First-principles data

Within r2SCAN+rVV10//rev-vdW-DF2, the reaction Ru(tmm)(CO)3* + O* → Ru(CH2C(CH)CH2)(CO)3* + OH* on Ru(10-15) precovered with 8.9 O per nm² (1.69 nm² cell, tmm: trimethylenemethane) (remark: the same calculation in rev-vdW-DF2 missed its lab check on clean surfaces' barriers; the layer has a lower arrangement that the search missed; the barrier may be far too high, as the path may not begin at the reactant's lowest pose; the layer rearranges into a higher form than its reference, and a lower one may exist; the search may have missed a lower arrangement of the layer; the clean surface's cell may differ in width; the clean surface's value is doubtful) is found to have a coverage-induced shift of the transition-state energy from its clean-surface value, both relative to the gas phase of 3.30 eV.